Computed values

According to HISS, GdNi3PdIn [No. 160] has a calculated E_gap of 0.00 eV.